First-principles data

Pca21-phase HfO2 doped with 12.5% La and 6.25% Ce (cation-site basis) and containing 3.12% compensating O vacancies (O-site basis), fully relaxed, one Hf26La4Ce2O62 special quasirandom structure (SQS), single-domain, x_1 along the long axis and x_3 along P, with P referenced to fluorite
functional: r2SCAN+rVV10
remark: not checked against measurements; the polar phase is strongly distorted
elastic stiffness coefficient c11 (Voigt notation): 339 GPa
elastic stiffness coefficient c22 (Voigt notation): 379 GPa
elastic stiffness coefficient c33 (Voigt notation): 374 GPa
elastic stiffness coefficient c23 (Voigt notation): 139 GPa
elastic stiffness coefficient c13 (Voigt notation): 115 GPa
elastic stiffness coefficient c12 (Voigt notation): 133 GPa

wurtzite AlN with O on 6.25% of the anion sites and compensating vacancies on 2.08% of the cation sites, (0001) film at -2% biaxial strain, Al47N45O3 cell, single domain
functional: DFT-r2SCAN
remark: not checked against measurements
elastic stiffness coefficient c11 (Voigt notation): 426 GPa
elastic stiffness coefficient c12 (Voigt notation): 162 GPa
elastic stiffness coefficient c13 (Voigt notation): 105 GPa
elastic stiffness coefficient c33 (Voigt notation): 421 GPa
elastic stiffness coefficient c44 (Voigt notation): 110 GPa

wurtzite AlN with 16.7% Zn and 16.7% Zr on the cation sublattice, (0001) film, +2% epitaxial strain, one Al32Zn8Zr8N48 SQS supercell, single-domain state
functional: DFT-PBEsol
remark: not checked against measurements
elastic stiffness coefficient c11 (Voigt notation): 278 GPa
elastic stiffness coefficient c12 (Voigt notation): 124 GPa
elastic stiffness coefficient c13 (Voigt notation): 117 GPa
elastic stiffness coefficient c33 (Voigt notation): 201 GPa
elastic stiffness coefficient c44 (Voigt notation): 95 GPa

Sr-doped polar orthorhombic ZrO2 (Pca2₁) with Sr on 3.12% of cation sites and charge-compensating vacancies on 1.56% of O sites, (001) film, +2% biaxial strain, Zr31SrO63 SQS cell, single domain, axis 1 = long axis, axis 3 ∥ P (fluorite reference)
functional: DFT-r2SCAN
remark: not checked against measurements
elastic stiffness coefficient c11 (Voigt notation): 199 GPa
elastic stiffness coefficient c22 (Voigt notation): 333 GPa
elastic stiffness coefficient c33 (Voigt notation): 331 GPa
elastic stiffness coefficient c23 (Voigt notation): 101 GPa
elastic stiffness coefficient c13 (Voigt notation): 56 GPa
elastic stiffness coefficient c12 (Voigt notation): 53 GPa

wurtzite Al0.67Sc0.33N with Ti on 4.17% of the cation sites and C on 4.17% of the anion sites, stress-free, one quasi-random Al30Sc16Ti2C2N46 cell, single domain
functional: DFT (LDA)
remark: not checked against measurements
elastic stiffness coefficient c11 (Voigt notation): 307 GPa
elastic stiffness coefficient c12 (Voigt notation): 164 GPa
elastic stiffness coefficient c13 (Voigt notation): 141 GPa
elastic stiffness coefficient c33 (Voigt notation): 175 GPa
elastic stiffness coefficient c44 (Voigt notation): 106 GPa

wurtzite ZnO doped with 50% Mg on the cation sites, (0001) film, +3% epitaxial strain, one Zn24Mg24O48 SQS supercell, single-domain state
functional: r2SCAN+rVV10
remark: not checked against measurements
elastic stiffness coefficient c11 (Voigt notation): 198 GPa
elastic stiffness coefficient c12 (Voigt notation): 113 GPa
elastic stiffness coefficient c13 (Voigt notation): 111 GPa
elastic stiffness coefficient c33 (Voigt notation): 80 GPa
elastic stiffness coefficient c44 (Voigt notation): 59 GPa

wurtzite Al0.67Sc0.33N doped with 8.33% B on the cation sites, (0001) film, -1% epitaxial strain, one Al28Sc16B4N48 SQS supercell, single-domain state
functional: DFT-PBEsol
remark: not checked against measurements
elastic stiffness coefficient c11 (Voigt notation): 291 GPa
elastic stiffness coefficient c12 (Voigt notation): 154 GPa
elastic stiffness coefficient c13 (Voigt notation): 123 GPa
elastic stiffness coefficient c33 (Voigt notation): 187 GPa
elastic stiffness coefficient c44 (Voigt notation): 86 GPa

polar orthorhombic (Pca21) Hf0.5Zr0.5O2 with Gd on 3.12% of the cation sites and Ta on 3.12% of the cation sites, fully relaxed, one Hf15Zr15GdTaO64 special quasirandom structure (SQS), single-domain, x_1 along the long axis and x_3 along P, with P referenced to fluorite
functional: DFT (LDA)
remark: not checked against measurements
elastic stiffness coefficient c11 (Voigt notation): 408 GPa
elastic stiffness coefficient c22 (Voigt notation): 402 GPa
elastic stiffness coefficient c33 (Voigt notation): 379 GPa
elastic stiffness coefficient c23 (Voigt notation): 136 GPa
elastic stiffness coefficient c13 (Voigt notation): 130 GPa
elastic stiffness coefficient c12 (Voigt notation): 167 GPa

wurtzite AlN with Sc on 41.7% of the cation sites, with the dopants filling whole columns along c, stress-free, Al28Sc20N48 cell, single domain
functional: r2SCAN+rVV10
elastic stiffness coefficient c11 (Voigt notation): 302 GPa
elastic stiffness coefficient c12 (Voigt notation): 158 GPa
elastic stiffness coefficient c13 (Voigt notation): 136 GPa
elastic stiffness coefficient c33 (Voigt notation): 181 GPa
elastic stiffness coefficient c44 (Voigt notation): 107 GPa

wurtzite Al0.75Sc0.25N doped with 2.08% Y on the cation sites, single-domain, fully relaxed Al35Sc12YN48 supercell, one special quasi-random structure
functional: DFT-PBEsol
remark: not checked against measurements
elastic stiffness coefficient c11 (Voigt notation): 304 GPa
elastic stiffness coefficient c12 (Voigt notation): 144 GPa
elastic stiffness coefficient c13 (Voigt notation): 128 GPa
elastic stiffness coefficient c33 (Voigt notation): 221 GPa
elastic stiffness coefficient c44 (Voigt notation): 95 GPa

wurtzite Al0.67Sc0.33N with Lu on 16.7% of the cation sites, stress-free, one quasi-random Al24Sc16Lu8N48 cell, single domain
functional: DFT-PBEsol
remark: not checked against measurements
elastic stiffness coefficient c11 (Voigt notation): 259 GPa
elastic stiffness coefficient c12 (Voigt notation): 155 GPa
elastic stiffness coefficient c13 (Voigt notation): 133 GPa
elastic stiffness coefficient c33 (Voigt notation): 133 GPa
elastic stiffness coefficient c44 (Voigt notation): 102 GPa

wurtzite GaN with 4.17% Zn and 4.17% Ti on the cation sublattice, single-domain, fully relaxed Ga44Zn2Ti2N48 supercell, one special quasi-random structure
functional: r2SCAN+rVV10
remark: not checked against measurements
elastic stiffness coefficient c11 (Voigt notation): 351 GPa
elastic stiffness coefficient c12 (Voigt notation): 138 GPa
elastic stiffness coefficient c13 (Voigt notation): 103 GPa
elastic stiffness coefficient c33 (Voigt notation): 383 GPa
elastic stiffness coefficient c44 (Voigt notation): 92 GPa

wurtzite AlN doped with 50% Y on the cation sites, single-domain, fully relaxed Al24Y24N48 supercell, one special quasi-random structure
functional: DFT-HSE06
remark: not checked against measurements
elastic stiffness coefficient c11 (Voigt notation): 207 GPa
elastic stiffness coefficient c12 (Voigt notation): 123 GPa
elastic stiffness coefficient c13 (Voigt notation): 114 GPa
elastic stiffness coefficient c33 (Voigt notation): 172 GPa
elastic stiffness coefficient c44 (Voigt notation): 79 GPa

polar orthorhombic (Pca21) HfO2 with In on 12.5% of the cation sites and Ta on 12.5% of the cation sites, stress-free, one quasi-random Hf24In4Ta4O64 cell, single domain, axis 1 the long one and 3 along the polarization as counted from fluorite
functional: DFT-HSE06
remark: not checked against measurements
elastic stiffness coefficient c11 (Voigt notation): 294 GPa
elastic stiffness coefficient c22 (Voigt notation): 398 GPa
elastic stiffness coefficient c33 (Voigt notation): 389 GPa
elastic stiffness coefficient c23 (Voigt notation): 127 GPa
elastic stiffness coefficient c13 (Voigt notation): 75 GPa
elastic stiffness coefficient c12 (Voigt notation): 117 GPa

wurtzite Al0.83Sc0.17N doped with 16.7% Gd on the cation sites, single-domain, fully relaxed Al32Sc8Gd8N48 supercell, one special quasi-random structure
functional: DFT-PBEsol
remark: not checked against measurements
elastic stiffness coefficient c11 (Voigt notation): 257 GPa
elastic stiffness coefficient c12 (Voigt notation): 137 GPa
elastic stiffness coefficient c13 (Voigt notation): 122 GPa
elastic stiffness coefficient c33 (Voigt notation): 210 GPa
elastic stiffness coefficient c44 (Voigt notation): 79 GPa

Mg-doped polar orthorhombic Hf0.5Zr0.5O2 (Pca2₁) with Mg on 3.12% of cation sites and charge-compensating vacancies on 1.56% of O sites, (001) film, +2% biaxial strain, Zr16Hf15MgO63 SQS cell, single domain, axis 1 = long axis, axis 3 ∥ P (fluorite reference)
functional: DFT (LDA)
remark: not checked against measurements
elastic stiffness coefficient c11 (Voigt notation): 306 GPa
elastic stiffness coefficient c22 (Voigt notation): 369 GPa
elastic stiffness coefficient c33 (Voigt notation): 351 GPa
elastic stiffness coefficient c23 (Voigt notation): 115 GPa
elastic stiffness coefficient c13 (Voigt notation): 95 GPa
elastic stiffness coefficient c12 (Voigt notation): 102 GPa